## orthorhombic Zn3Au2CuPd6 (Cmmm), at 20 GPa
DFT-PBEsol results
V/N: 13.1 Å^3/atom

## tetragonal MoO2 (P4_2/mnm), lattice fixed to that of VO2
DFT (r2SCAN) results
mean density of states in a window of roughly ±0.2 eV centred on EF: 0.529 states/eV per atom

## tetragonal Nb3Sr2NaO10 (P4/mmm)
DFT (r2SCAN) results
remark: doubtful
mh* (harmonic average over directions): 2.065 m0

## monoclinic Sn3Ba2O8 (C2/m), +1.5% (001) biaxial strain
rigid-ion Morse (force field) results
min. optical phonon freq. at Γ (imag. as negative): 82.47 cm^-1